According to r2SCAN meta-GGA, orthorhombic CdMg2S3 (Cmc21, #36) has an ε∞ of 4.23, a frequency of the lowest Γ-point optical mode of 60 cm-1, a max. Gamma-point phonon frequency (incl. LO/TO splitting) of 409 cm-1 and a mean polar phonon frequency of 228 cm-1.
According to r²SCAN with independent particles and HSE06's gap, tetragonal TiSr3O5 (I4/mcm, #140) has a V-number of 37.5.
At the r2SCAN meta-GGA level, the (10-10) surface plane of hexagonal Bi2RhZr6 (P-62m, #189) shows an electron work function of 3.89 eV.
At the PBEsol+DMFT at 600 K with no U on the anions, paramagnetic, at long wavelengths level, double perovskite ReCoCa2O6 shows a zero-frequency electronic refractive index n(0) within DMFT of 2.739.